Simulation summary

## OH-terminated amorphous SiO₂ (4.1 OH nm⁻²), reaction O-H* + SiH3(NsBu2) → O-SiH3* + HNsBu2 (first ligand exchange; NsBu2 = di-sec-butylamido), 1.45 nm² cell
transition-state theory on r2SCAN+rVV10 results
remark: this method missed its lab check on barriers; one patch of a glass that a learned potential made; the products lie above the transition state
log10 of the rate constant of crossing the barrier from an intermediate in s⁻¹, 100 °C: 11.4
log10 of the rate constant of crossing the barrier from an intermediate in s⁻¹, 200 °C: 11.7
log10 of the rate constant of crossing the barrier from an intermediate in s⁻¹, 300 °C: 11.9
log10 of the rate constant of crossing the barrier from an intermediate in s⁻¹, 400 °C: 12.1